Formula & Symmetry & System & Theory & Remark & Result \\
\hline
silanol-terminated SiO₂ (α-cristobalite, (101) face) with 4.9 single ≡Si–OH sites per nm² & - & C atom (bonded to 3 C and Ga; one of 3 alike) of intact adsorbed Ga(tBu)3, coverage 0.61 per nm² & r2SCAN on r2SCAN+rVV10 geometries & - & ground-state QTAIM charge of C -0.22 e; net Bader charge of the core-ionized carbon atom, core-hole charge included -1.07 e; increase in the adsorbate's Bader electron population with the core hole (an overestimate of the charge transfer) 0.07; range of initial-state C 1s core-level shifts among like atoms (max − min) 0.15 eV \\
bare (110)-oriented tungsten surface & - & C atom (bonded to H and 2 C, and to 2 W of the surface; one of 3 alike) of intact adsorbed (benzene)(1,3-cyclohexadiene)ruthenium, coverage 0.88 per nm² & r2SCAN on r2SCAN+rVV10 geometries & partly dissociated, with a bond stretched by over 18% & ground-state QTAIM charge of C -0.32 e; net Bader charge of the core-ionized carbon atom, core-hole charge included -1.21 e; increase in the adsorbate's Bader electron population with the core hole (an overestimate of the charge transfer) 0.89; range of initial-state C 1s core-level shifts among like atoms (max − min) 0.29 eV \\
bare monoclinic HfO2(001) & - & C atom (bonded to 2 F and C, and to O of the surface) of intact adsorbed hexafluorobutadiene, coverage 0.95 per nm² & r2SCAN on r2SCAN+rVV10 geometries & the surface is metastable, as it has a lower form; at best metastable, as a reacted form is lower; a bond of the surface opens; less sure, as electrons probably drifted into a level that the hole pulls down & net Bader charge of the core-ionized carbon atom, core-hole charge included 0.65 e; increase in the adsorbate's Bader electron population with the core hole (an overestimate of the charge transfer) 0.80 \\
β-Si₃N₄ (0001) with surface densities of 6.0 nm⁻² for NH₂ and 6.0 nm⁻² for NH & - & C atom (in C5H4F3O2, which has no bond to the surface; bonded to 3 H and C) of reacted trifluoroacetylacetone (enol) (split into C5H4F3O2 (with no bond to the surface) and H (on N)), coverage 0.67 per nm² & r2SCAN on r2SCAN+rVV10 geometries & other products may be lower & ground-state QTAIM charge of C 0.06 e; net Bader charge of the core-ionized carbon atom, core-hole charge included -1.08 e; increase in the adsorbate's Bader electron population with the core hole (an overestimate of the charge transfer) 0.06 \\
4H-SiC & P63mc & interstitial C next to interstitial F, 4H polytype, charge -3, atom: C with 1 C at 1.49 Å and 4 Si at 1.71 to 2.18 Å, part of the defect & r2SCAN & - & C Bader charge q (ground state) -1.93 e \\